DFT results

[DFT-LDA] tetragonal Ta2Ga3Ag3 (P-4m2) (remark: doubtful: it includes the strain energy of another functional's geometry): enthalpy of mixing ΔH_mix from the I4/mmm end members TaGa3 and TaAg3 = 144.6 meV/atom